Computed values

H-type La$_2$Si$_2$O$_7$ (P$\bar{1}$), neutral point defect V$_{\mathrm{Si}}$ (site 1 of 4), 44-atom cell | HSE06 | theoretical largest eigenvalue gap in the neighborhood of the Fermi level 3.642 eV | theoretical gap between the highest occupied and lowest unoccupied levels 1.802 eV | net spin magnetic moment per cell 2 μB | highest spin moment of any atom 0.864 μB
ZrTi3Se8, Sn substituting for Ti in a sheet, 1 in 9 | vdW-DF3-opt2 | vacuum work function 5.71 eV
RhTeBr, point defect O$_{\mathrm{Br}}$ in a sheet, 1 in 12 | HSE06 | lattice constant a 3.708 Å | b lattice parameter 6.670 Å | height difference Δz between the highest and lowest atoms 3.134 Å | ⟨d⟩ from the doped site to its 3 NNs 2.118 Å | relative change in area per atom -1.776 %
Li2MgCdAs2 (P-4m2) | HSEsol | mean atomic volume 19.6 Å³ per atom
RuCo$_2$PtAl$_4$ (C2/m), point defect Ni$_{\mathrm{Co}}$, 1 in 8 | vdW-DF | electronic DOS in a window of about ±0.4 eV centered on the Fermi energy 0.356 states/eV per atom
(11$\bar{2}$0) KLaSSe surface (R3m), 6.5 Å film | PET-MAD-S 1.6 (machine-learned potential) | surface energy per unit area 0.78 J/m2
CaCu$_2$O$_3$ (Pmmn), point defect H$_{\mathrm{O}}$ (4-fold site), 4.17% H | rMS-RPBEl | electronic DOS in a window of about ±0.4 eV centered on the Fermi energy 0.271 states/eV per atom
(100) Pb$_2$HgS$_3$ surface (C2/m), 12.0 Å film | HISS+SOC | theoretical bandgap 1.87 eV
(11$\bar{2}$0) HfTaSi$_2$C$_4$ surface (P3m1), 4.9 Å film | PBEsol | vacuum work function 3.93 eV
TiP$_2$O$_6$F$_2$ (P$\bar{3}$m1), sheet, 1 layer | HISS | electron affinity 4.83 eV
IrCu, (100) film, about 11 Å thick ({111} on the underlying cubic axes) | PBEsol | vacuum work function 5.33 eV
(110) L21 VNi$_2$Al surface, 6.1 Å film | MACE-MPA-0 (machine-learned potential) | surface energy per unit area 1.75 J/m2
MgZn5S5Se (P3m1), neutral Se-on-S antisite (site 5 of 5), 48-atom cell | HISS | theoretical largest eigenvalue gap in the neighborhood of the Fermi level 3.196 eV | theoretical gap between the highest occupied and lowest unoccupied levels 3.196 eV
monoclinic Pt$_3$Si | HISS | electronic DOS in a window of about ±0.2 eV centered on the Fermi energy 0.125 states/eV per atom
Ni$_2$PtF$_8$, (001) film, about 8 Å thick (on the ordered crystal's own axes), with Cl for the outermost F | AM05 | IP 6.44 eV
ZrNi$_3$Ge$_2$ (P6$_3$/mmc), neutral point defect V$_{\mathrm{Ni}}$ (7-fold site), 36-atom cell, from the pure elements | MACE-MPA-0 (machine-learned potential) | defect formation enthalpy ΔH$_f$ 0.91 eV
KNa$_2$P (Fm$\bar{3}$m) | LDA (remark: doubtful: it includes the strain energy of another functional's geometry) | enthalpy of formation -0.37 eV per atom
RhAs$_3$ (Im$\bar{3}$) | HSE06 | theoretical gap between the highest occupied and lowest unoccupied levels 0.146 eV
Pd$_{12}$CuIn$_3$ (P4/mmm), point defect Cd$_{\mathrm{Pd}}$ (site 1 of 5), 1 in 24 | rVV10 | electronic DOS in a window of about ±0.4 eV centered on the Fermi energy 0.778 states/eV per atom
B1 InN, point defect F$_{\mathrm{N}}$, 25% F | r2SCAN | lattice constant a 4.835 Å | ⟨d⟩ from the doped site to its 6 NNs 2.418 Å | relative change in volume per atom 11.56 %
IrCo$_6$Ni (P$\bar{6}$m2) | HSEsol (remark: doubtful: the run may have ended in a false, metastable or unconverged electronic or spin state) | electronic DOS in a window of about ±0.4 eV centered on the Fermi energy 0.449 states/eV per atom | near-E$_F$ spin polarization -52.40 % | highest spin moment of any atom 2.090 μB
(110) Sn$_2$Zr$_3$Se$_8$ surface (C2/m), 6.7 Å film | r2SCAN | IP 5.35 eV
BaPt2Ga2 (I4/mmm), neutral Ba interstitial, 25-atom cell | PBEsol | electronic DOS in a window of about ±0.4 eV centered on the Fermi energy 0.443 states/eV per atom
(110) FePd$_2$Zn surface (P4/mmm), 7.8 Å film | PBEsol | electronic DOS in a window of about ±0.2 eV centered on the Fermi energy 0.656 states/eV per atom | near-E$_F$ spin polarization -58.18 % | highest spin moment of any atom 3.165 μB